{"compound": "La4O5Se", "space_group": "P-3m1, No. 164", "method": "r2SCAN", "shear modulus G [GPa]": 45, "elastic modulus [GPa]": 119}